DFT results

| Crystal | Symmetry | Case | Method | Remark | Result |
|---|---|---|---|---|---|
| Hg₂Zn₅S₄Se₃ | Cm | V(Hg)⁰ (next to 1 S and 3 Se), 42-atom supercell, referenced to the pure elements | LDA | doubtful: it includes the strain energy of another functional's geometry | formation energy 1.53 eV |
| Ba2CuN2 | I4/mmm | (100) surface, 6.0 Å film | r²SCAN+SOC | - | workfunction 2.68 eV |
| η-AuSn₄ | Ccce | - | HSE06 | - | density of states N(E) averaged over approximately EF ± 0.2 eV 0.366 states/eV per atom |
| ZnCd₇S₈ | Cm | - | BLYP | doubtful: it includes the strain energy of another functional's geometry | enthalpy of mixing ΔH_mix from the P63mc end members ZnS and CdS 9.823 meV atom⁻¹ |
| SrCuInSe₃ | P2₁/m | (010) slab, film 6.1 angstroms in thickness | HSE06 | - | conduction band minimum below the vacuum level 3.19 eV |
| half-Heusler HfRhAs | F4̄3m | - | PBEsol | - | calculated largest gap near EF 0.418 eV; calculated gap between the highest occupied and lowest unoccupied levels 0.418 eV |
| Ba₂SrZr₂PbO₉ | P3̄m1 | - | MACE-MPA-0 (machine-learned potential) | doubtful: the cell and its end members may not have kept one structure | enthalpy of mixing ΔH_mix from the P3̄m1 end members Ba₃Zr₂PbO₉ and Sr₃Zr₂PbO₉ -1.054 meV atom⁻¹ |
| Te₂AsPS | C2/m | - | LDA | doubtful | reciprocal of the direction-averaged inverse hole effective mass 0.219 m₀ |
| TlGeSbBr6 | P312 | (11-20) surface, 7.1 Å film | r2SCAN | - | ionization energy 6.36 eV |
| M-YTaO₄ | C2/c | Sc(Ta), substituted fraction x = 1/4 | r2SCAN | - | net magnetic moment of the simulation cell (spin only) 2 μB; highest spin magnetic moment among all atomic sites 0.623 μB |
| ScZrRuGa | P4mm | - | HSE06 | - | calculated energy gap 0.00 eV |
| Ta4Cr3WN4 | I4mm | - | r2SCAN | - | incompressibility 324 GPa |